Simulation summary

SeOCl2 (space group P21/m), at 2 GPa
functional: rev-vdW-DF2
optical absorption threshold at 10 per micron: 2.902 eV
spectral reflectance at 589 nm: 22.40 %
n(589 nm): 2.797
imaginary refractive index (589 nm): 0.000
n(193 nm): 1.489
imaginary refractive index (193 nm): 0.508

perovskite ZnGeO3 (space group Pnma)
functional: DFT-HSE06
optical absorption threshold at 10 per micron: 5.075 eV
spectral reflectance at 589 nm: 10.79 %
n(589 nm): 1.978
imaginary refractive index (589 nm): 0.000
n(193 nm): 2.229
imaginary refractive index (193 nm): 0.312

LiAgAl2Sn2Se8 (space group Imm2), +1% uniaxial strain along [001]
functional: DFT-r2SCAN
optical absorption threshold at 10 per micron: 2.586 eV
spectral reflectance at 589 nm: 25.30 %
n(589 nm): 2.982
imaginary refractive index (589 nm): 0.335
n(193 nm): 1.939
imaginary refractive index (193 nm): 2.296

TlIF6 (space group R-3m)
functional: HSEsol
optical absorption threshold at 10 per micron: 4.870 eV
spectral reflectance at 589 nm: 7.334 %
n(589 nm): 1.743
imaginary refractive index (589 nm): 0.000
n(193 nm): 1.496
imaginary refractive index (193 nm): 0.028

Bi3GaS3Te3 (space group Pm), +2.4% biaxial strain in the (001) plane
functional: r2SCANh
optical absorption threshold at 10 per micron: 2.106 eV
spectral reflectance at 589 nm: 42.27 %
n(589 nm): 4.668
imaginary refractive index (589 nm): 0.466
n(193 nm): 0.923
imaginary refractive index (193 nm): 1.784

LiCa2AgCl6 (space group R3), at 2 GPa
functional: N12
optical absorption threshold at 10 per micron: 5.306 eV
spectral reflectance at 589 nm: 9.176 %
n(589 nm): 1.869
imaginary refractive index (589 nm): 0.000
n(193 nm): 2.509
imaginary refractive index (193 nm): 0.523

Mg2Cd2SeTe3 (space group Amm2)
functional: DFT-PBEsol
optical absorption threshold at 10 per micron: 2.527 eV
spectral reflectance at 589 nm: 25.61 %
n(589 nm): 3.035
imaginary refractive index (589 nm): 0.200
n(193 nm): 1.546
imaginary refractive index (193 nm): 2.343

Cs2TlCl5 (space group I4mm)
functional: DFT-PBEsol
optical absorption threshold at 10 per micron: 2.908 eV
spectral reflectance at 589 nm: 11.08 %
n(589 nm): 1.998
imaginary refractive index (589 nm): 0.000
n(193 nm): 2.184
imaginary refractive index (193 nm): 0.250